{"formula": "GeP", "sg": "P-3m1", "xc": "r2SCAN+rVV10", "field gradient Vzz (Ge) [×10²¹ V/m²]": -1.58, "field gradient's asymmetry (Ge)": 0.00, "quadrupole coupling size (Ge) [MHz]": 7.47, "highest NQR line (Ge) [MHz]": 1.25, "field gradient Vzz (P) [×10²¹ V/m²]": -5.63, "field gradient's asymmetry (P)": 0.00}
{"formula": "MoRu3", "sg": "Pmmn", "xc": "r2SCAN meta-GGA", "resistivity times mean free path along worst axis [×10⁻¹⁶ Ω m²]": 11.9}
{"formula": "CaZn2Al2", "sg": "I4/mmm", "xc": "r2SCAN meta-GGA", "mean Bader basin volume (Ca) [Å³]": 14.3, "mean Bader basin volume (Zn) [Å³]": 24.9, "mean Bader basin volume (Al) [Å³]": 15.5}
{"formula": "lizardite (Mg3Si2O5(OH)4)", "sg": "P31m", "xc": "r2SCAN+rVV10", "elastic constant (C11) [GPa]": 240, "elastic constant (C12) [GPa]": 86.5, "elastic constant (C13) [GPa]": 17.5, "elastic constant (C33) [GPa]": 91.7, "elastic constant (C44) [GPa]": 10.7, "elastic constant (C15) [GPa]": -2.0}
{"formula": "C10H6Br6HgN2", "sg": "C2/m", "xc": "r2SCAN+rVV10", "electrons per atom (filled shells, H 1s)": 0.7, "band centre from the valence band top (filled shells, H 1s) [eV]": -6.43, "electrons per atom (filled shells, Br 4p)": 5.2, "band centre from the valence band top (filled shells, Br 4p) [eV]": -2.16}
{"formula": "Ba7Ir(BO3)6", "sg": "R-3", "xc": "r2SCAN meta-GGA", "electron effective mass [electron masses]": 29.00}
{"formula": "Ba6ZnRu2O12", "sg": "C2/m", "xc": "r2SCAN meta-GGA", "mean spins with what they induce (Ru) [μB]": 2.8}
{"formula": "CeIn2GaBr6", "sg": "P21/c", "xc": "r2SCAN+U", "energy above hull [meV/atom]": 66, "density [g/cm³]": 4.30}
{"formula": "Hf3Ni2Si4", "sg": "C2/m", "xc": "r2SCAN meta-GGA", "permittivity at 633 nm (ε1)": 4.3, "permittivity at 633 nm (ε2)": 21}
{"formula": "TaMoS4", "sg": "Pm", "xc": "r2SCAN+rVV10", "magnetic moment [μB per atom]": 0.00}
{"formula": "YAuSnTe3", "sg": "P21/m", "xc": "r2SCAN+rVV10", "electron mass (at 7° from a) [m_e]": 0.65, "electron mass (across that direction) [m_e]": 0.44}
{"formula": "Sr2Mg12Ag5", "sg": "R-3m", "xc": "r2SCAN meta-GGA", "states at the Fermi level [per eV per atom]": 0.41}
{"formula": "ZrNi15Sn4", "sg": "P4/mmm", "xc": "r2SCAN meta-GGA", "shear modulus [GPa]": 85.7, "Young's modulus [GPa]": 223, "Poisson ratio": 0.30, "density [g/cm³]": 9.54, "hydrostatic bulk modulus [GPa]": 187, "universal anisotropy index": 0.45}
{"formula": "C12H8BrCuN2", "sg": "P-1", "xc": "r2SCAN+rVV10", "elastic constant (C45) [GPa]": -0.6, "elastic constant (C46) [GPa]": -2.2, "elastic constant (C56) [GPa]": -2.1}
{"formula": "Rb3Ba2US6", "sg": "C2/m", "xc": "r2SCAN+rVV10", "mean Bader charge (Rb) [e]": 0.80, "mean Bader charge (Ba) [e]": 1.46, "mean Bader charge (U) [e]": 2.21, "mean Bader charge (S) [e]": -1.26}
{"formula": "Li3TbDy2Se6", "sg": "C2/m", "xc": "r2SCAN shifted to the HSE06 gap", "remark": "4f levels left out", "calculated onset above band gap [eV]": 1.14, "onset of direct absorption at 10 per μm [eV]": 3.52, "direct absorption at 589 nm [per μm]": 0.00, "efficiency of an ideal solar cell 0.5 μm thick by direct absorption [%]": 0.9}
{"formula": "MnCuZn2", "sg": "Fm-3m", "xc": "r2SCAN meta-GGA", "wavelength (dip in reflectance) [nm]": 480, "reflectance (dip in reflectance) [%]": 25}
{"formula": "NbCoRu2", "sg": "Amm2", "case": "99Ru Mössbauer spectrum", "xc": "r2SCAN meta-GGA", "mean isomer shift against Ru metal [mm/s]": 0.07}
{"formula": "PdS2O7", "sg": "P21/c", "xc": "r2SCAN meta-GGA", "electron mass (along a) [m_e]": 14}
{"formula": "Ba7Cl2F12", "sg": "P-6", "xc": "r2SCAN meta-GGA", "bulk modulus [GPa]": 58}
{"formula": "MgAu2Zn4", "sg": "R-3m", "xc": "r2SCAN meta-GGA", "formation energy [eV per atom]": -0.25}
{"formula": "AgRu(PO4)2", "sg": "C2/m", "xc": "r2SCAN meta-GGA", "elastic constant (C46) [GPa]": 25.4}
{"formula": "Ru4Ga3B2", "sg": "P4/mmm", "xc": "r2SCAN meta-GGA", "electrons per atom (filled shells, Ru 4d)": 7.4, "band centre from the Fermi level (filled shells, Ru 4d) [eV]": -2.94, "electrons per atom (filled shells, Ga 4s)": 0.9, "band centre from the Fermi level (filled shells, Ga 4s) [eV]": -8.27, "electrons per atom (filled shells, Ga 4p)": 2.0, "band centre from the Fermi level (filled shells, Ga 4p) [eV]": -4.89}
{"formula": "Ag3SbCl2F6", "sg": "C2/m", "xc": "HSE06 hybrid DFT", "calculated least direct gap [eV]": 2.96, "calculated band gap with spin-orbit coupling [eV]": 2.93, "calculated least direct gap with spin-orbit coupling [eV]": 2.93}